Simulation summary

ωB97M-V//ωB97X-D3(BJ) run on the gas-phase protolysis Ir(acac)(CO)2 + (CH3)2NNH2 → Ir(CH3N(CH3)NH)(CO)2 + Hacac, Hacac: acetylacetone (enol), acac: acetylacetonate (remark: this method missed its lab check on activation energies; the saddle lies below the separated products) finished: activation enthalpy at 298 K relative to the separated reactants on the singlet surface = 55.8 kJ mol⁻¹
DFT-r2SCAN run on Sc-doped tetragonal (P42/nmc) HfO2 with Sc on 6.25% of cation sites and compensating vacancies on 1.56% of O sites, coherent with the (001) plane of the polar phase at 0% biaxial strain, in its own most stable orientation, one SQS supercell (Hf30Sc2O63) (remark: the same calculation in r2SCAN+rVV10 missed its lab check; the tetragonal cell is distorted, and is tetragonal only on average) finished: ΔE relative to the polar Pca2_1 film = 55.8 meV per formula unit
DFT-r2SCAN run on NbN in P-6m2, F migration by the interstitial mechanism (remark: not checked against measurements) finished: [001] migration barrier ΔE_mig without zero-point vibrational energy (ZPVE) = 3.11 eV, [001] migration barrier ΔE_mig including zero-point vibrational energy (ZPVE) = 3.07 eV
HSE06 on r2SCAN geometries run on amorphous In-Zn oxide (In:Zn = 1:2), Zn atom (bonded to 3 O; to 4 O without the defect; 1.63 Å from the defect) at an O vacancy (charge 0; the missing O was bonded to 4 Zn; nearest metals Zn at 1.4 Å, Zn at 1.6 Å, Zn at 1.7 Å, Zn at 2.3 Å and Zn at 3.1 Å) (remark: such values missed their lab check; a learned potential made the glass) finished: QCC C_Q for Zn-67 = -15.7 MHz
r2SCAN+rVV10 run on OH-terminated α-cristobalite SiO2(101) with 4.9 OH nm⁻² as single silanols, reaction Ge-O-H* + LaCp3 → Ge-O-La(C5H5)2* + CpH (next cycle's ligand exchange; following O-H* + GeCl4 → O-GeCl3* + HCl and then O-GeCl3* + H2O → O-GeCl2(OH)* + HCl and then O-GeCl2(OH)* + H2O → O-GeCl(OH)2* + HCl and then O-GeCl(OH)2* + H2O → O-Ge(OH)3* + HCl; the grafted Ge is bonded to one O of the surface), simulation cell of area 1.63 nm² (remark: not checked against measurements) finished: reactant adsorption energy (negative if bound) = -1.47 eV, reaction energy from separated reactants to separated products = -0.46 eV, reaction energy at the best site found, after byproduct desorption and relative to the separated reactants = -0.91 eV, ΔE (separated reactants → adsorbed products, before desorption) = -1.22 eV, volatile by-product desorption energy = 0.76 eV
DFT-r2SCAN run on α-Ga2O3 (R-3c) doped with Sb on 3.12% of the Ga sites (1.3×10²¹ cm⁻³), periodically repeated neutral dopants, lattice constants fixed at the undoped r2SCAN values (remark: not checked against measurements) finished: direction-averaged linear strain of the lattice at zero stress = 0.504 %, Δc/c upon cell relaxation = 0.123 %, relative linear expansion perpendicular to c expected on cell optimization = 0.694 %, linear lattice strain per unit dopant concentration = 3.89 Å³, calculated bandgap variation arising from impurity-induced lattice strain alone = -0.177 eV
r2SCAN with half a core hole run on amorphous In-Ga-O with In:Ga = 1:5, O atom (neighbours Ga at 1.79 Å (which has 4 O), In at 2.00 Å (4 O); 2.5 Å from the defect) at an O vacancy (charge +2; the missing O was bonded to 4 Ga; nearest metals Ga at 2.2 Å, Ga at 2.3 Å, Ga at 3.1 Å, Ga at 3.1 Å and Ga at 3.1 Å), spectral broadening 1 eV, measured ZnO peak used as the energy calibration standard (remark: not checked against measurements; a learned potential made the glass; includes a lasting rearrangement of the glass) finished: O K-edge XAS peak cross-section (1st of 5 peaks) = 0.59 Mb, O K-edge XANES peak height (absolute cross section, 2nd of 5 peaks) = 0.75 Mb, O K-edge XAS peak height (absolute cross section, 3rd of 5 peaks) = 0.78 Mb, O K-edge absorption cross section at the 4th of 5 peaks = 0.83 Mb, O K-edge absorption cross section at the 5th of 5 peaks = 0.42 Mb
r2SCAN+rVV10 run on hydroxylated monoclinic ZrO2(001), with 7.5 bridging OH per nm², band of the O-H stretch of OH bonded to Hf and two Zr (one mode per cell) at the reacting site after the step O-H* + HfCl4 → O-HfCl3* + HCl, 1.1 nm² cell (remark: the product may have lower forms) finished: average interatomic distance in the bonds that stretch = 0.965 angstrom, bond-projected interatomic force constant in Cartesian coordinates = 47.6 eV/Å²